Calculated properties

orthorhombic magnesium zinc oxide MgZnO2 (Pmc2_1) by HSE06@PBE => calculated energy band gap 3.86 eV [experiment: Mg0.5Zn0.5O (alloy): band gap = 4.5 eV (film, metastable solid solution)]
B2 RbI(110) surface, 18.5 Å film by SevenNet-0+D3(BJ) (machine-learned potential) => surface energy per unit area 0.19 J m-2
monoclinic Li3PSe3S (Cm) by r2SCAN => highest zone-center phonon frequency of the computed cell 512.5 1/cm, ΔE_mix vs. I-42m Li3PS4 and I-42m Li3PSe4 1.994 meV/atom
orthorhombic Ge2N2O(010) surface (Cmc2_1), 8.7 Å film by PBE (remark: doubtful: it includes the strain energy of another functional's geometry) => surface energy per unit area 1.44 J m-2
SiP, neutral P vacancy (site 3 of 3) in a sheet, 36-atom cell by optB88-vdW (remark: doubtful: the k-mesh, or the interpolation on it, may be too coarse) => work function Φ 5.21 eV
orthorhombic gold oxide Au2O3(010) surface (Fdd2), 6.4 Å film by PBEsol => surface energy per unit area 1.30 J m-2
monoclinic La2Cl3Br3 (Pm) by PET-OMat-S+D3(BJ) (machine-learned potential) => polycrystalline shear modulus in the Voigt-Reuss-Hill approximation 17.12 GPa, Hill Young's modulus EH 43.79 GPa
rhombohedral cobalt nickel silicide CoNiSi4(11-20) surface (R-3m), 7.5 Å film by vdW-DF-C09 (remark: doubtful: it includes the strain energy of another functional's geometry) => surface energy per unit area 1.93 J m-2
orthorhombic GeSi2N4 (Imma), neutral Si_N (next to 1 Ge and 3 Si), 28-atom cell, from the pure elements by SevenNet-0 (machine-learned potential) => formation enthalpy 6.81 eV
orthorhombic platinum palladium silicide PtPdSi2 (Pmc2_1) by PET-OMAD-S (machine-learned potential) => polycrystalline shear modulus in the Voigt-Reuss-Hill approximation 59.79 GPa, Hill Young's modulus EH 160.6 GPa
In3Ga3As2P3Sb (Pm) by PET-OMat-S (machine-learned potential) => polycrystalline shear modulus in the Voigt-Reuss-Hill approximation 31.68 GPa, Hill Young's modulus EH 79.71 GPa, highest zone-center phonon frequency of the computed cell 309.3 1/cm, ΔE_mix vs. Pm In3Ga3As5Sb and Pm In3Ga3P5Sb 4.180 meV/atom, Voigt-Reuss-Hill Poisson ratio ν_VRH 0.258, empirical Vickers hardness estimate 4.784 GPa
orthorhombic tantalum niobium phosphide TaNbP2 (Imm2) by HSEsol (remark: doubtful: the step to a band edge, which was taken from another method's bands, may not hold here) => calculated energy band gap 0.00 eV